DFT results

* bare TiN(100) versus amorphous Si3N4 with 4.3 NH2 and 4.3 NH per nm², initial uptake of RuO4 after the inhibitor ethanol (100 Pa; a layer with a one-molecule gap in each cell wherever it stays), precursor at 10 Pa: transition-state theory on rev-vdW-DF2//r²SCAN+rVV10 (no better than guessing on published processes) (remark: this method missed its lab check on sticking probabilities; first steps on ideal surfaces, not a film's selectivity; one patch of a glass that a learned potential made; the limits are for a further step that takes 1 s or no time; the slab has a lower form; this approach missed its lab check on selectivity; uptake on Si3N4 is rough; uptake on TiN(100) is rough) lower bound on log10 of the TiN(100):Si3N4 uptake-rate ratio at 350 °C 7.8, upper estimate of the log10 relative uptake rate, TiN (100) versus Si3N4, at 350 °C 10.1